| compound | symmetry | case | functional | remark | substitution energy [eV] |
|---|---|---|---|---|---|
| Mg₂SiO₄ | P3̄m1, No. 164 | silicon-site molybdenum, 1 of 6 replaced | r²SCAN+D3(BJ) | - | 5.11 |
| Ni2AuSn4 | R-3m | Li substituting for Au, 1 in 4 | PET-OMat-S (machine-learned potential) | - | 0.01 |
| Sc₅S₇ | C2/m, No. 12 | sulfur-site oxygen (site 4 of 4), 1 of 21 replaced | DFT-PBEsol | - | -1.33 |
| MgCo2Sn | P4/mmm | In substituting for Sn, 1 in 8 | DFT-PBEsol | - | 0.45 |
| Ti₂Ni | Fd3̄m, No. 227 | titanium-site vanadium (6-fold site), 1 of 16 replaced | r²SCAN+rVV10 | - | 0.35 |
| WGe₂ | I4/mmm, No. 139 | tungsten-site silver, 1 of 9 replaced | PET-MAD-S 1.6 (machine-learned potential) | - | 2.41 |
| 1T-TiS₂ | - | titanium-site yttrium, 1 of 9 replaced | DFT (LDA) | doubtful: it includes the strain energy of another functional's geometry | 0.02 |
| cubic antiperovskite Ca₃GeO | - | germanium-site tellurium, 1 of 8 replaced | DFT-PBEsol | doubtful: it includes the strain energy of another functional's geometry | -0.37 |
| Heusler TiCu₂Al | - | titanium-site tantalum, 1 of 8 replaced | r²SCAN+rVV10 | doubtful: it includes the strain energy of another functional's geometry | 1.12 |
| Ru₂Cl₅Br | Amm2, No. 38 | chlorine-site tellurium (site 1 of 3), 1 of 20 replaced | r²SCAN+D3(BJ) | - | 1.11 |
| IrGa₄Al | I4/mcm, No. 140 | gallium-site tin, 1 of 16 replaced | DFT-HSE06 | - | 0.12 |
| InGa₂AlAs₄ | P4̄2m, No. 111 | indium-site magnesium, 1 of 4 replaced | SevenNet-l3i5 (machine-learned potential) | - | -0.55 |
| Sc₄Ir₃ | R3̄m, No. 166 | scandium-site titanium (7-fold site), 1 of 16 replaced | PET-OMAD-S (machine-learned potential) | - | 0.18 |
| Sn₇Ge₂Si₅ | R3m, No. 160 | germanium-site arsenic (next to 1 Si and 3 Sn), 1 of 6 replaced | rev-vdW-DF2 | doubtful: it includes the strain energy of another functional's geometry | 0.35 |
| Ti₂Ir₂Co₂GaAl | P4̄m2, No. 115 | titanium-site manganese (site 1 of 2), 1 of 8 replaced | DFT-r2SCAN | - | 0.96 |
| Ir₅Rh | Amm2, No. 38 | rhodium-site palladium, 1 of 6 replaced | MS-PBEl | doubtful: it includes the strain energy of another functional's geometry | 0.47 |
| orthorhombic MnAl₆ | - | aluminum-site nickel (site 1 of 3), 1 of 24 replaced | PET-OMat-S (machine-learned potential) | - | -0.45 |
| YTl₂InBr₆ | R3, No. 146 | indium-site lead, 1 of 4 replaced | r²SCAN+rVV10 | - | 0.57 |
| MgB4 | Pnma | Be substituting for B (5-fold site), 1 in 32 | DFT-r2SCAN | doubtful | 1.71 |
| ZrTiTa2N4 | Pmm2 | Hf substituting for Ti, 1 in 4 | DFT-PBEsol | - | -0.10 |
| ZrRhPdAu | Pmmm, No. 47 | palladium-site silver, 1 of 8 replaced | DFT-PBEsol | - | 1.67 |
| MgCdZn₂O₄ | Pmm2, No. 25 | zinc-site mercury, 1 of 8 replaced | DFT-PBEsol | - | 2.51 |
| Hf2Ge | I4/mcm | Sc substituting for Hf, 1 in 16 | DFT-PBEsol | - | 0.22 |
| La₂Rh₂In | P4/mbm, No. 127 | lanthanum-site cerium, 1 of 12 replaced | r²SCAN+SOC | doubtful: it includes the strain energy of another functional's geometry | -0.20 |